Calculated properties

With transition-state theory on r2SCAN+rVV10, we obtain for an isolated Ir adatom at the A-type step (square microfacet) of Au(111) (remark: this method missed its lab check on barriers; the adatom is metastable, as it's lower once it enters or rearranges the surface) a Γ_hop per path for step descent at 25 °C of 180 s⁻¹, a Γ_hop per path for step descent at 100 °C of 20000 s⁻¹, a Γ_hop per path for step descent at 250 °C of 4.3e+06 s⁻¹ and a Γ_hop per path for step descent at 400 °C of 8.4e+07 s⁻¹. Calculations on the aqueous cleavage of the Si-O bond of Si(C2H5)(CH3)2-OSiH3 (a cluster model of a silylated oxide or low-k film) by acid hydrolysis with H3O⁺ (3 further explicit waters, etchant at 1 mol/L, direct path with no adduct) with PBE0-D3(BJ)/SMD//B3LYP-D4 (remark: this method missed its lab check; probably too high, as the hydronium must stay beside the bond) yield a Gibbs free energy barrier at 25 °C (largest rise from the reactants or any preceding minimum) of 103.7 kJ mol⁻¹ and a common logarithm of the transition-state theory (TST) rate per bond per second in 1 molar etchant at 25 °C of -5.4. With DD-RSH-CAM, we obtain for a Nb substitutional on Pb (Nb_Pb) in rhombohedral Pb2ZrTiO6 in R3m (Wyckoff 3a site, 9-fold coordinated by O, mean neighbour distance 2.77 Å) a Nb–O nearest-neighbour bond length for charge +3 of 1.87 angstrom, a displacement of Nb from the lattice site in charge state +3 of 0.81 angstrom, a Nb–O nearest-neighbour bond length for charge +2 of 1.95 angstrom, a displacement of Nb from the lattice site in charge state +2 of 0.98 angstrom, a Nb–O nearest-neighbour bond length for charge +1 of 2.05 angstrom and a displacement of Nb from the lattice site in charge state +1 of 0.89 angstrom. With harmonic transition-state theory on optB88-vdW//rev-vdW-DF2, we obtain for the reaction IrCl3* → IrCl2* + Cl* on Si-terminated IrSi(011) (axes b < a < c) precovered with 3.8 N(CH3)2 per nm² (1.57 nm² cell) (remark: the same calculation in rev-vdW-DF2 missed its lab check on clean surfaces' barriers; the layer rearranges into a higher form than its reference, and a lower one may exist; an adsorbed state may be short-lived; it may split as it lands; the saddle has no imaginary mode on a rigid slab; an earlier saddle may be higher; may be too fast, as any rise to the separated fragments isn't counted) a log₁₀ of the forward rate constant k_f (s⁻¹) at 200 °C of 10.7, a log₁₀ of the forward rate constant k_f (s⁻¹) at 300 °C of 11.0 and a log₁₀ of the forward rate constant k_f (s⁻¹) at 400 °C of 11.2. With r2SCAN+rVV10, we obtain for a neutral Sn atom on Ga's site in clean GaN(11-20) (1.14 nm² cell) a Bader charge of the Sn atom in the top atomic layer of 1.53 e, a net Bader charge on the Sn atom in the second atomic layer of 2.02 e, a Bader charge of the Sn atom in the third atomic layer of 2.02 e, a q(Sn), Bader, 4th atomic layer of 2.04 e and an atoms-in-molecules charge of Sn, fifth atomic layer of 2.00 e. Calculations on a shorted capacitor of polar (Pca21) HfO2 (001) between W(110) electrodes (8 cation planes thick, bcc W strained to fit the film, abrupt single-domain model, polarization counted from cubic fluorite, with 1/2 O removed for each outermost cation at its top interface, at the top electrode) with RPBE on r2SCAN+rVV10 geometries (remark: the same calculation in r2SCAN+rVV10 missed its lab check; includes any change in the interface's bonding) yield a ΔΦ_B for electrons (P away from electrode − P toward electrode) of 0.33 eV. Calculations on the reaction SiH3CH3* → CH3* + SiH3* on Ni/Si-terminated NiSi(111) precovered with 6.9 Cl per nm² (periodic surface cell of 1.16 square nanometres) with harmonic transition-state theory on optB88-vdW//rev-vdW-DF2 (remark: the same calculation in rev-vdW-DF2 missed its lab check on clean surfaces' barriers; the layer rearranges into a higher form than its reference, and a lower one may exist; the barrier may be too high, as the path starts above the reactants' lowest state; the saddle has no imaginary mode on a rigid slab) yield a log10(k_rev/s⁻¹) at 300 °C, per site at unit coverages of -6.2. Calculations on the gas-phase reaction of InCl3 with CH3C(O)OH to form In(CH3C(O)O)Cl2 by proton transfer and HCl elimination with ωB97X-D3(BJ) yield a d(In-Cl) for the reacting bond of reactant 1 of 2.28 angstrom, a Mayer bond index for the In-Cl bond that reacts in the first reactant of 1.06, a Hirshfeld charge q_In in reactant 1 of 0.67 e, a bond distance d(H–O) (reactant 2, reacting bond) of 0.97 angstrom and a H-O Mayer BO (reacting bond, reactant 2) of 0.95. Calculations on the reaction AlCl3(g) → AlCl2* + Cl* (dissociative adsorption; AlCl2 goes to the Al adatom and Cl to the Al rest atom) at an adatom and the nearest rest atom (bare Al and bare Al) on clean (2×2)-reconstructed AlN(0001) with aluminum adatoms (1.00 nm² simulation cell) with RPBE//r2SCAN+rVV10 (remark: not checked against measurements) yield an energy of adsorption before reaction, with negative values for bound states of -2.23 eV. Calculations on interstitial P in InAl3As4 in P-43m (an ordered alloy) with G₀W₀@r2SCAN + r2SCAN relaxation energies (remark: a lower state may be missing; not converged with the cell's size; not checked against measurements) yield a (+/-) CTL above the VBM of 1.35 eV. With LDA on r2SCAN+rVV10 geometries, we obtain for a wurtzite Al0.67Sc0.33N(0001) film sandwiched between two Mo(110) electrodes under short-circuit boundary conditions (8 cation planes thick, ordered alloy with zigzag chains of the rarer cation, bcc Mo strained to fit the film, abrupt single-domain model, with 1/3 H added for each outermost cation at its top interface, at the bottom electrode) (remark: the same calculation in r2SCAN+rVV10 missed its lab check; includes any change in the interface's bonding) a ΔΦ_B for electrons (P away from electrode − P toward electrode) of -0.27 eV. With r2SCAN+rVV10, we obtain for BCl3 adsorbed on α-cristobalite SiO2(101) with 4.9 OCH3 per nm² (intact molecule, surface coverage 0.61 nm^-2) (remark: distant slab atoms move, so it may depend on the cell's size; at best metastable, as a reacted form is lower in r2SCAN+rVV10) a shortest bond length between an B atom of the adsorbate and an O atom of the surface of 1.57 angstrom and a largest-magnitude change in B-Cl bond length on adsorption (signed) of 0.097 angstrom. Calculations on an O atom (bonded to 4 In at 2.11 to 2.27 Å) (the lower in coupling of 2 such) in amorphous In-Zn oxide (In:Zn = 1:1) (defect-free, quenched sample 6) with r2SCAN with semicore states (remark: such values missed their lab check; a learned potential made the glass) yield a nuclear quadrupole coupling constant C_Q of ¹⁷O of -2.11 MHz. With rev-vdW-DF2, we obtain for free-standing Janus MoSSe ML (2H) containing F at one S site a stable charge state at midgap Fermi level of 1 e. With binary-encounter-Bethe (BEB) theory on G0W0 levels//ωB97X-D3(BJ), we obtain for gaseous AlCl2(NSi2H6) (name: dichloro(disilylamido)aluminium) (remark: not checked against measurements) a total ionisation cross section σ_ion for 12 eV electrons of 0.177 Å², a total ionisation cross section σ_ion for 15 eV electrons of 2.55 Å², a total ionisation cross section σ_ion for 20 eV electrons of 7.64 Å², a total ionisation cross section σ_ion for 30 eV electrons of 14.3 Å², a total ionisation cross section σ_ion for 50 eV electrons of 19.1 Å² and a total ionisation cross section σ_ion for 70 eV electrons of 19.6 Å². Calculations on an O atom (bonded to 1 In, 1 Ga and 2 Zn; 3.86 Å from the defect) at an O vacancy with one H 2.3 Å away (charge -1; as H on metal; the missing O was bonded to 2 In and 2 Zn; the metals nearest to the vacant site are Zn at 1.6 Å, In at 1.8 Å, Zn at 1.9 Å, In at 2.3 Å and Ga at 3.4 Å) in amorphous phase of InGaZnO4 (270 K/ps quench) with DFT (r2SCAN) (remark: not checked against measurements; a learned potential made the glass; it may ionize in a larger cell; metals trap two of the electrons, and in HSE06 such forms are almost never as stable as charge +1; without the cell's charged background, about 0.2 eV higher per unit of positive charge; with the core hole its sign may differ) yield a ΔE_B(O 1s, initial state) with respect to the pristine-film O average of 0.39 eV and an O 1s binding energy shift without final-state effects, relative to the same atom in the absence of the defect of -0.13 eV.